{"compound": "Sn2Zn2Sr", "space_group": "#11", "method": "MS0", "average DOS within approximately ±0.2 eV of the Fermi level [states/eV per atom]": 0.240}
{"compound": "Al3Ru2", "space_group": "#139", "system": "(101) face, thickness t = 6.0 Å", "method": "PBEsol", "average DOS within approximately ±0.2 eV of the Fermi level [states/eV per atom]": 0.594}
{"compound": "NbPd", "space_group": "C2/m", "method": "LDA", "average DOS within approximately ±0.2 eV of the Fermi level [states/eV per atom]": 0.806, "mean Fermi speed [10⁵ m/s]": 3.982}
{"compound": "Au2Ca2Ba", "space_group": "#36", "system": "(110) face, thickness t = 8.3 Å", "method": "PBEsol", "remark": "doubtful", "average DOS within approximately ±0.2 eV of the Fermi level [states/eV per atom]": 0.822}
{"compound": "Zr2O", "space_group": "#136", "method": "PBEsol", "average DOS within approximately ±0.2 eV of the Fermi level [states/eV per atom]": 0.508}
{"compound": "Ga5NiPdSr", "space_group": "#44", "system": "(010) face, thickness t = 7.1 Å", "method": "PBEsol", "average DOS within approximately ±0.2 eV of the Fermi level [states/eV per atom]": 0.568}
{"compound": "InCuAgY", "space_group": "#216", "system": "(110) face, thickness t = 7.1 Å", "method": "WC", "average DOS within approximately ±0.2 eV of the Fermi level [states/eV per atom]": 0.692}
{"compound": "Hf3Ir2CuAl3", "space_group": "P-62m", "system": "(10-10) surface, 6.2 Å film", "method": "LDA", "remark": "doubtful", "average DOS within approximately ±0.2 eV of the Fermi level [states/eV per atom]": 0.708}
{"compound": "NbCoAl", "space_group": "Pnma", "system": "(100) surface, 6.0 Å film", "method": "PBEsol", "average DOS within approximately ±0.2 eV of the Fermi level [states/eV per atom]": 1.069}
{"compound": "Ga2NiSc", "space_group": "#63", "system": "(001) face, thickness t = 6.4 Å", "method": "vdW-DF2", "average DOS within approximately ±0.2 eV of the Fermi level [states/eV per atom]": 0.890}
{"compound": "Sn3CdSe4", "space_group": "#123", "system": "(110) face, thickness t = 8.8 Å", "method": "PBEsol", "average DOS within approximately ±0.2 eV of the Fermi level [states/eV per atom]": 0.087}
{"compound": "Sn2AuCo3", "system": "film, in (10-10) orientation,, ≈11-Å-thick layer with the outermost Sn substituted by Si, indices in the ordered crystal's lattice basis", "method": "PBEsol", "average DOS within approximately ±0.2 eV of the Fermi level [states/eV per atom]": 0.945, "spin polarization around the Fermi energy [%]": -28.58, "largest atomic spin magnetic moment [μB]": 1.126}
{"compound": "GaRu2V2", "space_group": "#63", "method": "LDA", "average DOS within approximately ±0.2 eV of the Fermi level [states/eV per atom]": 0.495}
{"compound": "MnCrV3", "space_group": "#63", "method": "PBEsol", "average DOS within approximately ±0.2 eV of the Fermi level [states/eV per atom]": 0.638, "shear modulus (VRH average) [GPa]": 90.41, "Hill-averaged Young's modulus [GPa]": 241.0, "Voigt-Reuss-Hill Poisson ratio ν_VRH": 0.333, "polycrystalline P-wave velocity [km/s]": 7.048, "transverse elastic wave velocity in the polycrystal [km/s]": 3.529}
{"compound": "Cu3PtCo3", "space_group": "#160", "system": "(11-20) face, thickness t = 6.4 Å", "method": "AM05", "average DOS within approximately ±0.2 eV of the Fermi level [states/eV per atom]": 1.085, "spin polarization around the Fermi energy [%]": -66.04, "largest atomic spin magnetic moment [μB]": 1.946}
{"compound": "AlTi4C2S", "space_group": "#187", "system": "(11-20) face, thickness t = 6.2 Å", "method": "LDA", "average DOS within approximately ±0.2 eV of the Fermi level [states/eV per atom]": 0.602}